Calculated properties

ordered Sc0.75In0.25N in Pmmm; LDA (VWN); calculated E_g^dir 0.614 eV